a-SiO2 (4.1 OH/nm²), reaction O-H* + SiH2(NEt2)2 → O-SiH2(NEt2)* + HNEt2 (SiH2(NEt2)2 = bis(diethylamino)silane), 1.45 nm² supercell by r2SCAN+rVV10 (remark: one patch of a glass that a learned potential made; the reference surface relaxed to a lower form; the slab has a lower form) -> length of the new Si-O bond in the product 1.68 Å